{"compound": "amorphous InGaZnO4 of low density (5.24 g/cm³)", "system": "In atom (with a share of the trapped electrons; neighbours O at 2.16, 2.19, 2.35 and 2.44 Å; nearest metal In at 2.97 Å; 4.5 Å from the defect) at interstitial H (charge -1; as a hydroxyl; nearest metals Zn at 2.5 Å, In at 2.7 Å, Zn at 2.7 Å, Ga at 3.0 Å and Zn at 3.2 Å)", "method": "LAK on r2SCAN geometries", "remark": "such values missed their lab check, which had only other elements; a learned potential made the glass; metals trap two of the electrons, and in HSE06 such forms are almost never as stable as charge +1; includes a lasting rearrangement of the glass", "¹¹⁵In quadrupolar coupling constant C_Q [MHz]": -258, "quadrupolar asymmetry parameter ηQ": 0.64}